Computed values

a parallel bilayer of WSi2N4 in AbBcBbA AbBcBbA stacking, under a vertical pressure of 1 GPa, sites lettered from the bottom, anions in capitals
functional: optB86b-vdW
remark: not checked against measurements
energy (enthalpy) relative to AbBcBbA BcCaCcB stacking: 80.10 meV per unit cell
van der Waals gap (distance between facing atomic planes): 3.345 angstrom